RPBE//rev-vdW-DF2 run on HCl* → Cl* + H* on mixed Al/Ir-terminated IrAl(110), Cl-precovered at 7.8 per nm², slab area 1.02 × 10⁻¹⁴ cm² per cell (remark: the barrier may be too high, as the path starts above the reactants' lowest state; the layer rearranges into a higher form than its reference, and a lower one may exist) finished: energy barrier for the surface reaction from the adsorbed initial state = 1.35 eV, transition-state energy relative to the gas-phase reactant = 1.40 eV
PBEsol on HSE06 geometries run on wurtzite GaN (P63mc), Cd on Ga's site next to interstitial Ga, charge +1, spin 1/2, about Cs symmetry, nucleus: N with 4 Ga at 1.94 to 1.95 Å, 5.01 Å from the atom with the most spin, mean of 2 alike (remark: this charge is never the stable one) finished: ¹⁴N Fermi contact hyperfine constant = 5.89 MHz, ¹⁴N anisotropic hyperfine constant b (A∥ = a + 2b) = 0.46 MHz, ¹⁴N quadrupole coupling constant e²qQ/h = 0.21 MHz, local spin population from Voronoi analysis = 0.011 electrons